Computed values

Calculations on Cu3 Ga1 Hf2 in R3̄m, #166 with OFR2 yield a magnetic moment of 0.31 μB/atom.
Experiment gives unstrained Zr3N4 (cubic Th3P4 type, I-43d) a band gap of 1.6 eV (direct; spectroscopy combined with theory, soft X-ray spectroscopy). Calculations on c-Zr₃N₄ in I4̄3d, #220 (biaxially strained by +2% in the (001) plane, cell otherwise fixed) with HSE06 yield a theoretical band gap of 1.56 eV.